Simulation summary

| Compound | Space group | Case | Theory | Result |
|---|---|---|---|---|
| ordered Zr0.5Ti0.5N | P4/mmm | (001) biaxial strain, ε = +2.4% | PBE | lattice strain Δd/d_0 of the (001) planes -1.079 % |
| Sb2Te3 | - | sheet, uniaxial ε = +1.6% along the shortest lattice translation | PBE | EA 4.46 eV |
| Sn5Si6 | C2/c | at 8 GPa | PBEsol | N(E) within ~0.4 eV of E_F 0.437 states/eV per atom |
| Ir11Ni | P-6m2 | pressure: 6 GPa | PBE | lowest zone-centre optic mode frequency (negative when imaginary) 25.35 1/cm |